First-principles data

Q: What does rev-vdW-DF2//r²SCAN+rVV10 give for the etch step (*Si)2(*SiCl)Si• + CHF3(g) → (*Si)2(*SiCl)SiF + CHF2(g) (the dangling bond taking F from CHF3) on Si(100)-(2×1):Cl with one Cl per dimer atom (A_cell = 1.18 nm²) (remark: not checked against measurements)?
A: The initial-state adsorption energy Ead (negative for binding) is -0.17 eV, the ΔE_rxn with reactants and products at infinite separation is -0.22 eV, the energy change on forming the adsorbed products from the separated reactants is -0.34 eV and the desorption energy of the gas-phase product is 0.12 eV.

Task: estimate the rev-vdW-DF2//r²SCAN+rVV10 result for the etch step (*O)3SiCl + HCl(g) → (*O)2SiCl2 + *OH (HCl breaking the Si-O back bond) on (101) surface of α-cristobalite SiO2 with a single-silanol density of 4.9 nm⁻² (A_cell = 1.63 nm²) (remark: not checked against measurements).
Answer: initial-state adsorption energy Ead (negative for binding) -0.32 eV, ΔE (separated reactants → product) 0.92 eV and reaction energy from separated reactants to product at the most favorable site found 0.11 eV

Q: What does RPBE//r²SCAN+rVV10 give for the reaction Si3H8(g) → SiH(SiH3)2* + H* (dissociative adsorption) at the two atoms of one dimer (bare Ge and bare Ge) on clean Si(001)-2×1 (2.36 nm² cell) (remark: not checked against measurements)?
A: The pre-reaction adsorption energy, negative when bound is 0.20 eV and the reaction energy ΔE, separated reactants → product is -0.79 eV.